Computed values

With G0W0@ωB97X-D3(BJ)//ωB97X-D3(BJ), we obtain for gaseous BrF3 (name: bromine trifluoride) (remark: not checked against measurements) an electron binding energy of occupied level 9, numbered downward from the highest with degenerate levels taken together of 27.4 eV, an electron binding energy of occupied level 10, numbered downward from the highest with degenerate levels taken together of 36.7 eV and an electron binding energy of occupied level 11, numbered downward from the highest with degenerate levels taken together of 39.3 eV.